First-principles data

Crystal, Case, Method, "r(B-Si), bond formed, in the product geometry [Å]"
H-covered Si(001)-2×1, "reaction BCl3(g) + H* → BCl2* + HCl(g) (exchange with a surface group; the two bonds swap partners) at a surface Si atom, 2.36 nm² cell", r²SCAN+rVV10, 2.00